We ran PBEsol on r2SCAN+rVV10 geometries on a vacancy of O at the head-to-tail 90° domain wall on (011) in polar orthorhombic (Pca21) HfO2 (a twin that exchanges b and c, by the operation (a,c,b), charge 0, defect at (0.25, 0.75, 0.25) of the non-polar parent's cell, O site 3-fold in one domain and 4-fold in the other, one defect per 74 Å² of wall) (remark: not checked against measurements) and found that its absolute domain-to-domain energy difference of the defect is 0.259 eV.
When the polar Pca2₁ phase of ZrO2 with 6.25 cat.% La and compensating vacancies on 1.56% of O sites ((111) film under +2% biaxial strain, one quasirandom Zr30La2O63 supercell, lowest of the unconstrained polarization-reversal paths found, 32 f.u. reversed) is calculated with LDA (remark: not checked against measurements), the ferroelectric switching barrier is 29.9 meV per formula unit.
When Ti-site-substituted PbTiO3 in the perovskite structure (1 Zr per 8 f.u.) (unstressed P4mm structure, pseudo-cubic axes ordered a ≤ b ≤ c) is calculated with LDA (remark: not checked against measurements; functionals give different forms of the perovskite cell; the cell is polar, so this may be a frozen ferroelectric's response; includes local shifts around the defects), the ionic polarization P_ion (nominal charges) is 53.1 μC/cm2.
When a v(N)-Be(B) pair in c-boron nitride (charge +1, spin 1/2, about C3v symmetry, nucleus: B with 4 N at 1.55 to 1.57 Å, 2.57 Å from the atom with the most spin, mean of 3 alike, the higher in isotropic coupling's size of 2 such) is calculated with HSE06 (remark: in a test radical the isotropic part was over 25% off the all-electron value), the isotropic ¹¹B hyperfine coupling constant is 3.29 MHz and the A_dip(¹¹B) (A∥ = A_iso + 2A_dip) is 0.73 MHz.
We ran harmonic transition-state theory on r2SCAN+rVV10//rev-vdW-DF2 on the reaction AlH3(N(CH3)3)* → AlH3* + N(CH3)3* on Al/Ni-terminated NiAl(110) precovered with 3.0 Me-amd per nm² (1.64 nm² cell, Me-amd: N,N'-dimethylacetamidinate) (remark: the same calculation in rev-vdW-DF2 missed its lab check on clean surfaces' barriers; getting through the layer probably has a higher barrier; may be too fast, as any rise to the separated fragments isn't counted) and found that its lg(k_fwd/s⁻¹) at 200 °C is 8.8, its lg(k_fwd/s⁻¹) at 300 °C is 9.1, its lg(k_fwd/s⁻¹) at 400 °C is 9.2 and its log10 of the reactive sticking probability at 300 °C, assuming no blocking by the layer is -3.4.
When a C atom (bonded to H, O and 2 C) of intact adsorbed AlMe2(OiPr) on adsorbate-free Cu (111) facet (adsorption density 0.67 nm⁻²) is calculated with PBEsol ΔSCF on r2SCAN+rVV10 geometries (remark: its lab check passed, but had no case like this), the C 1s binding energy (referenced to the Fermi level, calibrated to one measured line) is 286.10 eV.
We ran binary-encounter-Bethe (BEB) theory on G0W0 levels//ωB97X-D3(BJ) on gaseous AlF3(C2H4) (name: (ethylene)trifluoroaluminium) (remark: not checked against measurements) and found that its electron energy at the ionization cross section maximum is 96 eV.
We ran LAK on r2SCAN geometries on an O atom (bonded to 2 In and 1 Ga; 2.94 Å from the defect) at an O vacancy (charge +2; the missing O was bonded to 3 In; nearest metals In at 2.1 Å, In at 2.3 Å, In at 2.4 Å, In at 3.0 Å and In at 3.2 Å) in amorphous oxide with a metal composition of In:Ga:Zn = 5:1:6 (remark: such values missed their lab check; a learned potential made the glass) and found that its ¹⁷O quadrupolar coupling constant C_Q is 4.59 MHz.
We ran r2SCAN+rVV10 on the etch step (*Ge)SiH3 + HF(g) + H2O(g) → *GeH + H2O(g) + SiH3F(g) (HF breaking the last Si-Ge back bond, with H2O as the proton's relay) on H/Ge(111) at a coverage of one H on every top-layer Ge atom (supercell cross-section 1.25 nm²) (remark: not checked against measurements) and found that its energy of co-adsorption of both molecules prior to reaction (exothermic negative) is -0.72 eV, its overall reaction energy (isolated reactants to isolated products) is -0.84 eV, its energy of the adsorbed products relative to the separated reactants is -1.25 eV and its energy change on desorption of both gaseous product molecules is 0.41 eV.
When gaseous NbH(CH3O)Cp(CO)3 is calculated with ωB97X-D3(BJ), the electric dipole magnitude is 3.17 D.
When the C_O-H complex near the amorphous Al2O3/bixbyite In2O3(001) interface (distance from interface 1 into the amorphous Al2O3: 0.4 Å) is calculated with r2SCAN (remark: one site in one model; a metastable level in HSE06; the passivant doesn't stay bonded at the defect; a nearby site is lower; a lower state of another sort isn't counted; includes a wider rearrangement of the stack; an unsure charge correction; its depth differs with its charge; the same calculation in HSE06 missed its lab check), the E(+7/+6) − E_V in bixbyite In2O3 is 1.18 eV.
When Si self-diffusion along the Σ3 (112)[1-10] symmetric tilt grain boundary in diamond-cubic Si (q = 0 e) is calculated with HSE06 (remark: not checked against measurements), the Q along [1-10] (formation + migration) is 2.95 eV and the Q along [11-1] (formation + migration) is 4.09 eV.
We ran HSE06 on r2SCAN geometries on an O atom (bonded to 4 In and 1 Zn; 3.16 Å from the defect) at an O vacancy holding one H (charge +1; as H on metal; the missing O was bonded to 2 In, 1 Ga and 1 Zn; nearest metals Ga at 1.9 Å, Zn at 2.1 Å, In at 2.3 Å, In at 2.7 Å and In at 3.2 Å) in amorphous oxide with a metal composition of In:Ga:Zn = 3:2:1 (remark: such values missed their lab check; a learned potential made the glass) and found that its ¹⁷O quadrupolar coupling constant C_Q is -2.02 MHz.
We ran LDA on r2SCAN+rVV10 geometries on a short-circuited Zr(0001)/HfO2(001)/Zr(0001) capacitor with a polar Pca2_1 film (film thickness: 8 cation planes, electrodes: hcp Zr strained to the film, interfaces: abrupt, single domain, P reference: cubic fluorite) (remark: the same calculation in HSE06 missed its lab check; the electrode is strained by up to 7.1%; an electrode reconstructed) and found that its electron barrier Φ_e at the interface with negative bound polarization charge is 0.83 eV, its electron injection barrier at the electrode to which the polarization points is 1.08 eV, its E_F − E_V at the interface that the polarisation points away from is 3.47 eV and its hole barrier height for polarization directed toward the interface is 3.21 eV.
We ran RPBE//rev-vdW-DF2 on the reaction Cu(cod)* → Cu* + cod* on Al/Cu-terminated η2-CuAl(001) (axes b < c < a) (cod: 1,5-cyclooctadiene) (remark: this method puts whole depositions too far uphill) and found that its reaction energy with each species adsorbed separately is -0.13 eV.
When an In atom (bonded to 5 O; 2.70 Å from the defect) at interstitial H (charge -1; as a hydroxyl; nearest metals Zn at 2.5 Å, Zn at 2.6 Å, Zn at 2.6 Å, Zn at 2.7 Å and In at 2.7 Å) in amorphous In-Zn oxide (In:Zn = 1:5) is calculated with LAK on r2SCAN geometries (remark: such values missed their lab check, which had only other elements; a learned potential made the glass; it may ionize in a larger cell; metals trap two of the electrons, and in HSE06 such forms are almost never as stable as charge +1; includes a lasting rearrangement of the glass; the sign means little, as η is near 1), the ¹¹⁵In quadrupolar coupling constant C_Q is -304 MHz.